LAK on r2SCAN geometries predicts that an O atom (of a hydroxyl; neighbours Ga at 1.99 Å (which has 4 O), In at 2.24 Å (6 O), In at 2.25 Å (6 O); H at 0.988 Å; 0.99 Å from the defect) at interstitial H (charge +1; as a hydroxyl; nearest metals In at 2.6 Å, Ga at 2.6 Å, In at 2.7 Å, Ga at 2.7 Å and Ga at 3.0 Å) in non-crystalline In–Ga–Zn oxide with [In]:[Ga]:[Zn] = 2:2:1 (remark: such values missed their lab check; a learned potential made the glass) has a NQCC C_Q for ¹⁷O of -5.45 MHz and an asymmetry parameter of the nuclear quadrupole interaction of 0.25. ωB97X-D3(BJ) predicts that the gas-phase ligand exchange MoO2(acac)2 + Si2H6 → MoH(O)2(acac) + CH3C(O)CHC(CH3)OSiH2SiH3 (acac: acetylacetonate) has a 298 K reaction entropy at 1 bar of 42.3 J/(mol K) and a ZPE correction to ΔH<sub>rxn</sub> of 2.8 kJ/mol. r2SCAN+rVV10 gives a tetragonal BaTiO<sub>3</sub>(001) thin film (space group P4mm) with silver (001) top and bottom electrodes shorted together (16 cation planes thick, ending in TiO2 below and BaO above, fcc Ag strained to fit the film, abrupt single-domain model, polarized toward the top interface, planes counted from the interface that the polarization points away from) (remark: not checked against measurements) an average Bader charge of the cations in cation plane 13 of 2.28 e, an average Bader charge of the cations in cation plane 14 of 1.56 e, an average Bader charge of the cations in cation plane 15 of 2.27 e and an average Bader charge of the cations in cation plane 16 of 1.54 e. r2SCAN-D4//ωB97X-D3(BJ) gives the vapor-phase ligand metathesis of NbF<sub>5</sub> with Si<sub>2</sub>H<sub>6</sub> giving NbHF<sub>4</sub> and SiH<sub>3</sub>SiH<sub>2</sub>F (remark: not checked against measurements) an enthalpy barrier at 298 K with respect to the free reactants on the singlet potential energy surface of 70.7 kJ/mol. PBE0-D3(BJ)//ωB97X-D3(BJ) predicts that electron ionization of gaseous Nb(NH<sub>2</sub>)<sub>4</sub> with neutral loss of Nb(NH<sub>2</sub>)<sub>3</sub> to leave NH<sub>2</sub>⁺ and 2 free electrons (remark: not checked against measurements) has a thermodynamic threshold energy at 0 K of 14.97 eV. r2SCAN meta-GGA predicts that an O atom (bonded to 1 In, 1 Ga and 1 Zn; 3.32 Å from the defect) at interstitial H (charge +1; as a hydroxyl; nearest metals Ga at 2.4 Å, Ga at 2.6 Å, In at 2.6 Å, Ga at 2.8 Å and Ga at 2.9 Å) in non-crystalline In–Ga–Zn oxide with [In]:[Ga]:[Zn] = 1:4:1 (remark: not checked against measurements; a learned potential made the glass; includes a lasting rearrangement of the glass; without the cell's charged background, about 0.2 eV higher per unit of positive charge; with the core hole its sign may differ) has an initial-state contribution to the O 1s binding energy shift from the average over O atoms in the defect-free film of -0.20 eV and an initial-state contribution to the O 1s binding energy shift, referenced to the same atom with no defect present of 0.01 eV. PBEsol + Kubo-Greenwood predicts that randomly placed interstitial H atoms in W [Im-3m] (3.0 per 100 lattice sites, atoms at rest, averaged over directions) (remark: not checked against measurements; the extrapolation to zero broadening is over 20% unsure) has a ρ<sub>res</sub> of 2.0 μΩ cm and a residual resistivity per unit defect concentration of 0.67 μΩ cm per % of sites. optB88-vdW//r2SCAN+rVV10 gives the reaction benzaldehyde → C7H6O* (in which its C bonds to the surface's N) on bare TiN(100) (1.16 nm² cell) (remark: r2SCAN+rVV10 missed its lab check on barriers) an activation barrier relative to the adsorbed state of 1.00 eV and an apparent activation energy relative to the separated reactants of -1.06 eV. PBEsol (partly with r2SCAN force constants) + T-matrix and Boltzmann transport predicts that Te on As's site in zinc-blende GaAs [F-43m] (charge +1, no free-carrier scattering, 1e20 defects/cm³, 300 K, relaxation-time approximation) (remark: the same calculation in r2SCAN missed its lab check on dopants that give free carriers; the defect's scattering is probably a little low) has a ν at 50% cumulative κ<sub>L</sub> of 1.4 THz and a Λ<sub>ph</sub> at 50% cumulative κ<sub>ph</sub> of 220 nm. a collision-limit estimate on ωB97M(2)//PBE0-D3(BJ) with Lindemann falloff predicts that the gas-phase reaction Co(CO)3(NO) → Co(CO)2(NO) + CO (remark: not checked against measurements; far from the other functionals) has a log10 of the upper limit to the rate constant in s⁻¹ at 300 °C in 100 Pa of N<sub>2</sub> of -5.6. HSE06//r2SCAN+rVV10 gives the reaction O(surface) + 2 HF(g) → 2 F(surface) + H2O(g) on initially clean a-HfO<sub>2</sub> after O → 2 F exchange at 7.5 O sites per nm² (1.20 nm² cell) (remark: not checked against measurements; a rebuilt layer, which a real surface needn't reach; one patch of a glass that a learned potential made; the slab may be too thin) an average ΔE of reaction over the coverage range from zero to the present coverage of -1.69 eV and a mean energy change of the reaction on going from 5.0 nm⁻² to this coverage of -1.25 eV. PBE0-D3(BJ) gives gaseous ZnH(OSiMe3) a molecular dipole of 0.85 D, an E<sub>HOMO</sub> of -7.67 eV, a calculated HOMO-LUMO separation of 7.18 eV, a ZPVE of 319.2 kJ/mol, a S° at T = 298 K of 423 J/(mol K) and a harmonic vibrational frequency of the most intense IR band of 1032 cm-1. r2SCAN meta-GGA gives polar orthorhombic (Pca21) HfO2 with Sr on 6.25% of the cation sites and compensating vacancies on 3.12% of the O sites ((111) film at 0% biaxial strain, one quasi-random Hf30Sr2O62 cell, single domain, axis 1 the long one and 3 along the polarization as counted from fluorite) (remark: not checked against measurements) a second-order elastic constant C11 of 346 GPa, a second-order elastic constant C22 of 358 GPa, a second-order elastic constant C33 of 367 GPa, a second-order elastic constant C23 of 118 GPa, a second-order elastic constant C13 of 105 GPa and a second-order elastic constant C12 of 131 GPa. r2SCAN+rVV10 predicts that Nb in place of Ti at the 180° domain wall on (100) in tetragonal PbTiO3 (with a and b clamped to SrTiO3, charge +1, defect at (0.5, 0.5, 0.5) of the non-polar parent's cell, one defect per 65 Å² of wall) (remark: not checked against measurements; uncorrected for its images' field, which can attract the wall) has a trapping energy of the defect at the domain wall, positive if attractive of 0.029 eV and an absolute value of the defect energy difference between the two domains of 0.000 eV. PBE0-D3(BJ)//ωB97X-D3(BJ) gives e + RhH(CO)<sub>4</sub> → H + Rh(CO)<sub>4</sub>+ + 2e (dissociative ionization, gas phase) (remark: not checked against measurements) a thermodynamic threshold energy at 0 K of 9.43 eV. r2SCAN with HSE06 band edges predicts that a Mn interstitial defect in anatase titanium(IV) oxide (in the growth that favours it most, with chemical potentials relative to the elements of -0.32 eV for Mn) (remark: a lower state may be missing; the defect may not keep this charge in a larger cell; an unsure finite-size correction; not checked against measurements) has a charge-state +7 formation energy (E<sub>F</sub> at the VB maximum) of -11.32 eV. r2SCAN + defect scattering theory gives Ag on Al's site in RuAl [Pm-3m] (remark: not checked against measurements) a residual resistivity per atomic percent in the dilute limit of 6.98 μΩ cm per at.%. r2SCAN+rVV10 predicts that the reaction H2(g) + Cl* → H* + HCl(g) (exchange with a surface group; the two bonds swap partners) at a surface Ge atom next to Ge on Cl-covered Si(001)-2×1 (2.36 nm² cell) (remark: not checked against measurements) has an adsorption energy before reaction (negative if bound) of -0.03 eV, an overall reaction energy, from separated reactants to separated products of 0.53 eV, a pre-desorption reaction energy, from separated reactants to adsorbed products of 0.33 eV and a ΔE<sub>des</sub> of the gaseous product of 0.20 eV. transition-state theory on optB88-vdW//r2SCAN+rVV10 (no better than guessing on published processes) gives the initial uptake of tetrakis(dimethylamido)molybdenum with no inhibitor on uncovered TiN(100) compared with amorphous Al<sub>2</sub>O<sub>3</sub> having an OH density of 7.2 nm⁻² (precursor at 10 Pa) (remark: r2SCAN+rVV10 missed its lab check on sticking probabilities; first steps on ideal surfaces, not a film's selectivity; one patch of a glass that a learned potential made; the slab has a lower form; this approach missed its lab check on selectivity; uptake on TiN(100) may be too high) a log₁₀ of the uptake-rate ratio of TiN(100) to Al<sub>2</sub>O<sub>3</sub> at 150 °C of 0.0, a log₁₀ of the uptake-rate ratio of TiN(100) to Al<sub>2</sub>O<sub>3</sub> at 250 °C of 0.0 and a log₁₀ of the uptake-rate ratio of TiN(100) to Al<sub>2</sub>O<sub>3</sub> at 350 °C of 0.1. transition-state theory on rev-vdW-DF2//r2SCAN+rVV10 gives the reaction HfCp(NMe2)3 → Hf(C5H5)(NMe2)2* + NMe2* (HfCp(NMe2)3 = (cyclopentadienyl)tris(dimethylamido)hafnium) on pristine Cu(111) (0.88 nm² cell, gas at 10 Pa) (remark: this method missed its lab check on sticking probabilities; crowded by its periodic images; the product can fall back, so it assumes a further step that takes 1 s) a log10(net TOF / s⁻¹) at 150 °C, without competing reactions of -8.7, a log10(net TOF / s⁻¹) at 250 °C, without competing reactions of -10.3, a log10(net TOF / s⁻¹) at 350 °C, without competing reactions of -11.4 and a log10(net TOF / s⁻¹) at 450 °C, without competing reactions of -12.2. r2SCAN meta-GGA predicts that the intrinsic stacking fault (ISF) on (111) in cubic boron monoarsenide [F-43m] (under 3% tensile strain along the plane's normal, counting the work against that constant stress) has a normal displacement across the fault (positive for expansion) of 0.034 Å and an electron potential energy discontinuity at the fault, positive if higher on the cation-face side of -0.037 eV. HSE06-D3(BJ)//r2SCAN+rVV10 predicts that the reaction [C2H5O]* + Mo(NtBu)2(NMe2)2 → NMe2* + [C2H5O]Mo(NtBu)2(NMe2) (Mo(NtBu)2(NMe2)2 = bis(tert-butylimido)bis(dimethylamido)molybdenum) at a full inhibitor layer of ethanol (bound by EtOH + OH* → C2H5O* + H2O; 5.4 per nm²) on amorphous Al2O3 with 7.2 OH per nm² (1.11 nm² cell) (remark: not checked against measurements; one patch of a glass that a learned potential made; the slab has a lower form) has an energy of the separated products relative to the separated reactants of 1.35 eV. r2SCAN meta-GGA gives cleavage through a sheet of interstitial H in the (0001) plane of Ru [P63/mmc] (15.79 H per nm² or 1 per primitive cell of the plane, neutral cell, cut between atomic planes 2.13 Å apart, with H on the relaxed surface after cleaving) a work function Φ (of the face with H) of 5.0 eV. r2SCAN + spin-orbit coupling + Boltzmann transport with a constant relaxation time gives hexagonal BaZnSi [P6<sub>3</sub>/mmc] (r2SCAN structure) (remark: the same calculation in r2SCAN missed its lab check on Hall coefficients for a constant mean free path; the mean Hall coefficient's sign depends on the scattering that is assumed; so anisotropic that a polycrystal's value can lie far from the mean) a low-field ordinary Hall constant at 295 K for a field applied along the a direction (positive if hole-like) of -13.2 ×10⁻¹⁰ m³/C, a low-field ordinary R<sub>H</sub> (295 K, H ∥ c) of 44.4 ×10⁻¹⁰ m³/C and a low-field ordinary Hall constant at 295 K, averaged over field directions (positive if hole-like) of 5.99 ×10⁻¹⁰ m³/C.